Calculated properties

Crystal & Symmetry & Functional & CBM effective mass [m0] \\
\hline
triclinic Hf2Zn2SO5 & No. 1 & DFT (r2SCAN) & 0.39 \\